Simulation summary

Ag<sub>2</sub>Cu<sub>3</sub>Ni (P-3m1) | HSE06 | incompressibility 118 GPa
Pt2AuCu (P4mm) | PET-OMAD-S (machine-learned potential) | incompressibility 206 GPa
Al<sub>3</sub>AsInN<sub>3</sub> (Pm) | PET-OMAD-S (machine-learned potential) | incompressibility 127 GPa
GaPtV (P-62m) | MACE-MPA-0 (machine-learned potential) | incompressibility 145 GPa
Pt<sub>4</sub>ScY<sub>3</sub> (P4/mmm) | PBEsol | incompressibility 129 GPa
Cd<sub>2</sub>Cu<sub>2</sub>GeSi (P-6m2) | HSE06 | incompressibility 79 GPa
Ga<sub>3</sub>In<sub>4</sub>N<sub>7</sub> (R3m) | PBEsol | incompressibility 151 GPa
CdZr<sub>5</sub> (Cmmm) | PBEsol | incompressibility 99 GPa
Al<sub>2</sub>O<sub>6</sub>SnZn (R3) | PBEsol | incompressibility 198 GPa
Cs2Na3LiBiAs (Pm) | PET-OMat-S (machine-learned potential) | incompressibility 12 GPa
AgCr<sub>4</sub>NiS<sub>8</sub> (F-43m) | PET-OMat-S (machine-learned potential) | incompressibility 73 GPa
CN<sub>2</sub>TaW<sub>2</sub> (Amm2) | PET-OMAD-S (machine-learned potential) | incompressibility 350 GPa
NbSiTa<sub>2</sub> (Ama2) | PET-MAD-S 1.6 (machine-learned potential) | incompressibility 160 GPa
Ag<sub>3</sub>Ru (P-6m2) | SevenNet-0 (machine-learned potential) | incompressibility 103 GPa
La<sub>2</sub>MgNY (P4/mmm) | HSE06 | incompressibility 47 GPa
CGe<sub>3</sub>Si<sub>2</sub> (Imm2) | PBEsol | incompressibility 100 GPa
MoReS<sub>3</sub>Te (P3m1) | rVV10 | incompressibility 53 GPa
AlAsB<sub>3</sub>N<sub>3</sub> (Cm) | PBEsol | incompressibility 228 GPa
BaN<sub>2</sub>Zr (I-42d) | SevenNet-0+D3(BJ) (machine-learned potential) | incompressibility 67 GPa
AgK<sub>5</sub>O<sub>2</sub>S (P4/mmm) | HSE06 | incompressibility 26 GPa
PtPb2 (Fm-3m) | SOGGA | incompressibility 88 GPa
GaMg<sub>5</sub>Pd (P4/mmm) | PBEsol | incompressibility 54 GPa
AuSiSr (P-6m2) | HSE06 | incompressibility 65 GPa
RhCuAl (P-3m1) | SevenNet-0 (machine-learned potential) (remark: doubtful: the cell is unstable against strain in DFT) | incompressibility 166 GPa
CScSnZr (P-3m1) | PET-OMat-S (machine-learned potential) | incompressibility 103 GPa
B<sub>2</sub>Ga<sub>2</sub>LuY<sub>3</sub> (Cm) | PBEsol | incompressibility 87 GPa
CMn3Pt (#115) | SevenNet-0 (machine-learned potential) (remark: doubtful) | incompressibility 79 GPa
Au<sub>4</sub>Pd<sub>3</sub> (I4/mmm) | SevenNet-l3i5 (machine-learned potential) | incompressibility 133 GPa
Al<sub>5</sub>As<sub>5</sub>In<sub>2</sub>P<sub>2</sub> (R3m) | PET-MAD-S 1.6 (machine-learned potential) | incompressibility 67 GPa
Ti3Cu (Pm-3n) | LDA | incompressibility 146 GPa
B<sub>3</sub>NP<sub>2</sub> (Imm2) | PBEsol | incompressibility 208 GPa
CMo<sub>2</sub>N<sub>3</sub>Nb<sub>2</sub> (Pmm2) | PBEsol | incompressibility 359 GPa